Computed values

crystal & space group & system & functional & remark & result & experiment \\
\hline
GaAl$_3$As$_4$ & Cm & - & GGA-PBEsol & - & frequency of the lowest Γ-point optical mode (negative values denote imaginary frequencies) 65.02 cm-1; mean clamped-ion dielectric constant 10.48; zero-frequency electronic refractive index (directional average) 3.237 & Al0.75Ga0.25As (alloy, F-43m): refractive index 3.08 (film, at 1310 nm, m-line grating coupling) \\
GaAlN2 & P3m1 & +1% biaxial strain in the (11-20) plane & GW (G0W0@PBE) & - & computed VBM–CBM gap 4.09 eV & - \\
Zn$_2$SSe & Amm2 & - & r2SCAN+rVV10 & doubtful: the gap is so narrow that the bands may be crossed or inverted & computed lowest direct bandgap 2.015 eV & - \\
TaMo & Pm-3m & +0.5% biaxial strain in the (111) plane & vdW-DF-cx & - & atomic volume 16.5 Å^3/atom & - \\
tetragonal silver indium disulfide & - & - & optB88-vdW & - & frequency of the lowest Γ-point optical mode (negative values denote imaginary frequencies) 32.45 cm-1 & - \\
hafnium zirconate & P$\bar{4}$m2 & 3 GPa & GGA-PBE & - & cell parameter a 3.590 Å; c-axis length 5.208 Å; mass density 8.253 g cm⁻³; average distance from each atom to its closest neighbor 2.071 Å; mean Zr-site bond distance (CN = 4) 2.076 Å & - \\
Zn$_3$Ge$_3$P$_4$F$_4$ & Imm2 & 1.5 GPa & GGA-PBE & - & cell parameter a 7.530 Å; b-axis length 7.614 Å; c-axis length 8.933 Å; mass density 3.981 g cm⁻³; average distance from each atom to its closest neighbor 2.134 Å; shortest bond length from F to its first coordination sphere 2.041 Å & - \\
MnFeNi2 & Pmmm & - & GGA-PBEsol & - & electronic density of states near the Fermi level (within about 0.2 eV) 0.898 states/eV per atom; spin polarization near the Fermi level -44.30 %; largest atomic spin magnetic moment 3.284 μ_B & - \\